formula, space group, functional, remark, result
Ni2(AsO4)Cl, "I4_1/amd, No. 141", r2SCAN+U, -, largest local moment 1.67 μ_B; saturation magnetisation μ_0M_s 0.00 T; magnetic energy difference ΔE = E_other − E_FM (lowest-energy other order) -17 meV per magnetic atom
Dy4CrMn3BeB15, "Pm, No. 6", r2SCAN, 4f moments left out, largest local moment 2.26 μ_B; saturation magnetisation μ_0M_s 0.00 T; absolute value of the spin polarization at E_F 0.00 %; magnetic energy difference ΔE = E_other − E_FM (lowest-energy other order) -63 meV per magnetic atom
Cs2HgPdF6, "Fm-3m, No. 225", r2SCAN, -, largest local moment 1.34 μ_B; saturation magnetisation μ_0M_s 0.00 T; magnetic energy difference ΔE = E_other − E_FM (lowest-energy other order) -56 meV per magnetic atom
Ni2FeS2, "C2, No. 5", r2SCAN, -, largest local moment 2.95 μ_B; saturation magnetisation μ_0M_s 0.00 T; absolute value of the spin polarization at E_F 0.00 %; magnetic energy difference ΔE = E_other − E_FM (lowest-energy other order) -178 meV per magnetic atom
ZrFe4Zn, "F-43m, No. 216", r2SCAN, -, largest local moment 2.49 μ_B; saturation magnetisation μ_0M_s 1.18 T; absolute value of the spin polarization at E_F 65 %; magnetic energy difference ΔE = E_other − E_FM (lowest-energy other order) 67 meV per magnetic atom
KUS3, Pnma, r2SCAN, -, largest local moment 1.22 μ_B; saturation magnetisation μ_0M_s 0.00 T; magnetic energy difference ΔE = E_other − E_FM (lowest-energy other order) -23 meV per magnetic atom
Ni2MnO3, "P-3m1, No. 164", r2SCAN, -, largest local moment 4.08 μ_B; saturation magnetisation μ_0M_s 0.00 T; magnetic energy difference ΔE = E_other − E_FM (lowest-energy other order) -160 meV per magnetic atom
Fe3CoGe4, R3, r2SCAN, -, largest local moment 2.11 μ_B; saturation magnetisation μ_0M_s 0.00 T; absolute value of the spin polarization at E_F 0.00 %; magnetic energy difference ΔE = E_other − E_FM (lowest-energy other order) -6 meV per magnetic atom
Cu3CdSi4O12, "Im-3, No. 204", r2SCAN+U, the magnetic order is undecided, largest local moment 0.71 μ_B; saturation magnetisation μ_0M_s 0.21 T; magnetic energy difference ΔE = E_other − E_FM (lowest-energy other order) 0.0 meV per magnetic atom
PbCoSiO4, P21, r2SCAN+U, the magnetic order is undecided, largest local moment 2.52 μ_B; saturation magnetisation μ_0M_s 0.00 T; magnetic energy difference ΔE = E_other − E_FM (lowest-energy other order) -1.8 meV per magnetic atom
ZnCoCr4O8, F-43m, r2SCAN+U, the magnetic order is undecided, largest local moment 2.49 μ_B; saturation magnetisation μ_0M_s 0.00 T; magnetic energy difference ΔE = E_other − E_FM (lowest-energy other order) -37 meV per magnetic atom
AlHfMo3O8, P63mc, r2SCAN+U, -, largest local moment 1.59 μ_B; saturation magnetisation μ_0M_s 0.00 T; magnetic energy difference ΔE = E_other − E_FM (lowest-energy other order) -213 meV per magnetic atom
Gd2MgSiO6, "P2_1/c, No. 14", r2SCAN, -, largest local moment 6.86 μ_B; saturation magnetisation μ_0M_s 0.00 T; magnetic energy difference ΔE = E_other − E_FM (lowest-energy other order) -2 meV per magnetic atom
Mn2NTe, "P4/nmm, No. 129", r2SCAN, -, largest local moment 4.08 μ_B; saturation magnetisation μ_0M_s 0.29 T; absolute value of the spin polarization at E_F 53 %; magnetic energy difference ΔE = E_other − E_FM (lowest-energy other order) -274 meV per magnetic atom
MgNi2O4, "I4_1/amd, No. 141", r2SCAN+U, -, largest local moment 0.98 μ_B; saturation magnetisation μ_0M_s 0.33 T; magnetic energy difference ΔE = E_other − E_FM (lowest-energy other order) 4 meV per magnetic atom
Gd3AsO3, "C2/m, No. 12", r2SCAN, -, largest local moment 6.85 μ_B; saturation magnetisation μ_0M_s 0.00 T; magnetic energy difference ΔE = E_other − E_FM (lowest-energy other order) -6 meV per magnetic atom
Ba4Cu2Sc2O9, "Fmmm, No. 69", r2SCAN+U, -, largest local moment 0.44 μ_B; saturation magnetisation μ_0M_s 0.00 T; magnetic energy difference ΔE = E_other − E_FM (lowest-energy other order) -195 meV per magnetic atom
Ti5O9, "P-1, No. 2", r2SCAN+U, -, largest local moment 0.61 μ_B; saturation magnetisation μ_0M_s 0.00 T; magnetic energy difference ΔE = E_other − E_FM (lowest-energy other order) -3 meV per magnetic atom
Ag2Ni3Mn3FePd(AsO4)2(PO4)4, "C2, No. 5", r2SCAN, -, largest local moment 4.21 μ_B; saturation magnetisation μ_0M_s 0.00 T; magnetic energy difference ΔE = E_other − E_FM (lowest-energy other order) -18 meV per magnetic atom
Fe6GeSi, "P4/mmm, No. 123", r2SCAN, -, largest local moment 2.74 μ_B; saturation magnetisation μ_0M_s 1.78 T; absolute value of the spin polarization at E_F 49 %; magnetic energy difference ΔE = E_other − E_FM (lowest-energy other order) 98 meV per magnetic atom
BaLa6In, "P4/mmm, No. 123", r2SCAN, -, largest local moment 0.28 μ_B; saturation magnetisation μ_0M_s 0.00 T; absolute value of the spin polarization at E_F 0.00 %; magnetic energy difference ΔE = E_other − E_FM (lowest-energy other order) -52.4 meV per magnetic atom
TiVW2C4, P-3m1, r2SCAN, the magnetic order is undecided, largest local moment 0.74 μ_B; saturation magnetisation μ_0M_s 0.13 T; absolute value of the spin polarization at E_F 63 %; magnetic energy difference ΔE = E_other − E_FM (lowest-energy other order) 1 meV per magnetic atom
Bi3SnO7, "C222_1, No. 20", r2SCAN, -, largest local moment 0.22 μ_B; saturation magnetisation μ_0M_s 0.00 T; magnetic energy difference ΔE = E_other − E_FM (lowest-energy other order) -5 meV per magnetic atom
MnHg2Ga4Sn2, "P2/m, No. 10", r2SCAN, -, largest local moment 3.31 μ_B; saturation magnetisation μ_0M_s 0.00 T; absolute value of the spin polarization at E_F 0.00 %; magnetic energy difference ΔE = E_other − E_FM (lowest-energy other order) -24.4 meV per magnetic atom